Within r2SCAN+rVV10, triclinic C8H20BiCuI5N (#2) is found to have a Bi quadrupolar coupling magnitude of 163 MHz, a frequency of the uppermost Bi NQR line of 26.7 MHz, a main component V_zz of the EFG tensor at Cu of -1.47 ×10²¹ V/m², a η_Q(Cu) of 0.58, a Cu quadrupolar coupling magnitude of 7.81 MHz and a frequency of the uppermost Cu NQR line of 4.12 MHz.
orthorhombic SnCdSbP (#24) was studied in r2SCAN+rVV10, where its Sb quadrupolar coupling magnitude equals 334 MHz, its frequency of the uppermost Sb NQR line equals 92.5 MHz, its main component V_zz of the EFG tensor at P equals -6.38 ×10²¹ V/m² and its η_Q(P) equals 0.63.